DFT results

Measurements on Ca2InN (orthorhombic) find a density of 3.915 g/cm³ (single crystal, 160 K, X-ray density from lattice parameters). With r2SCAN meta-GGA, we obtain for Ca₂InN [#63] a D_calc of 3.95 g cm⁻³, a decomposition energy (negative if stable) of -19 meV per atom, a cohesive energy of the solid of 3.68 eV per atom and a DOS at EF of 0.28 per eV per atom. With r2SCAN+rVV10, we obtain for Na₂CdSnS₄ [#121] a net magnetic moment μ of 0.00 Bohr magnetons per atom. With r2SCAN meta-GGA, we obtain for TaVH3 [Cmme] an average volume per atom of 8.0 Å³ per atom. Calculations on Li5Ir2GaSi2 [R-3m] with r2SCAN meta-GGA yield an average volume per atom of 14.6 Å³ per atom.